Formula	Symmetry	Functional	Result
Rb3AlSe3	C2/m	r2SCAN+rVV10 shifted to the HSE06 gap	refractive index at 32° from [001] at a wavelength of 589 nm 1.97; real part of the refractive index for E ∥ b at 589 nm 2.01; refractive index at 589 nm for light polarized at 45° to a 2.03
TeSe2	C2	r2SCAN+rVV10 shifted to the HSE06 gap	real part of the refractive index for E ∥ b at 589 nm 4.10; refractive index at 589 nm for light polarized at 18° to a 4.16; refractive index at 19° from [001] at a wavelength of 589 nm 5.29
C14H6Dy2K2O18	P-1	r2SCAN+rVV10 shifted to the HSE06 gap	refractive index at 589 nm for light polarized at 36° to a 1.63; refractive index at 589 nm for light polarized at 20° to b 1.72; refractive index at 53° from [001] at a wavelength of 589 nm 1.84
Mg2SCl2	P-3m1	r2SCAN+rVV10 shifted to the HSE06 gap	n⊥c (λ = 589 nm) 1.95; refractive index for 589 nm light polarised parallel to the c-axis 1.91
RbCoZrSe3	P21/m	r2SCAN+rVV10 shifted to the HSE06 gap	refractive index at 589 nm for light polarized at 26° to a 2.66; real part of the refractive index for E ∥ b at 589 nm 3.15; refractive index at 50° from [001] at a wavelength of 589 nm 3.59
SbOF3	Cmcm	r2SCAN+rVV10 shifted to the HSE06 gap	refractive index along the a axis at 589 nm 1.64; real part of the refractive index for E ∥ b at 589 nm 1.64; refractive index for 589 nm light polarised parallel to the c-axis 1.65
RbLiZnTe2	I-4m2	r2SCAN+rVV10 shifted to the HSE06 gap	n⊥c (λ = 589 nm) 2.60; refractive index for 589 nm light polarised parallel to the c-axis 2.56
KEu(SO4)2·H2O	P21/c	r2SCAN shifted to the HSE06 gap	real part of the refractive index for E ∥ b at 589 nm 1.66; refractive index at 48° from [001] at a wavelength of 589 nm 1.67; refractive index at 589 nm for light polarized at 19° to a 1.74